First-principles data

- gaseous SiMe(OH)2⁺, singlet, cation of: dihydroxo(methyl)silicon: ωB97X-D3(BJ) Hirshfeld charge on Si 0.82 e, net Hirshfeld charge on the Me ligand 0.16 e, Hirshfeld q(OH) per ligand 0.01 e
- TaNi3 (space group Pmmn), r2SCAN structure, axes a < c < b: r2SCAN with spin–orbit coupling ρλ along the a axis at constant λ 13.1 ×10⁻¹⁶ Ω m², (ρ₀λ)_b, constant mean free path 10.4 ×10⁻¹⁶ Ω m², (ρ₀λ)_c, constant mean free path 26.4 ×10⁻¹⁶ Ω m², ρλ product (constant mean free path, from the direction-averaged conductivity) 14.2 ×10⁻¹⁶ Ω m²
- NaCl-type MgO–CaO superlattice with (001) orientation, 2/2 cation-layer repeat, stress σ = 0, SG P4/nmm, axes apc ≤ bpc: DFT (PBEsol) (remark: not checked against measurements) lattice constant a 4.570 angstrom, unit-cell dimension b 4.570 angstrom, length of lattice vector c 4.458 angstrom, V_cell/Z 23.28 Å3
- BaTiO3 (perovskite, 8 f.u. cell, 6 Sn in place of Ti), one stress-free SQS supercell, P4mm symmetry, apc ≤ bpc ≤ cpc: DFT (PBEsol) (remark: not checked against measurements; includes local shifts around the defects) average polar displacement of Ti along a 0.000 angstrom, average polar shift of Ti in the b direction 0.000 angstrom, mean Ti polar displacement along the c axis 0.153 angstrom, ionic polarisation (point-charge model, formal valences) 6.5 μC/cm2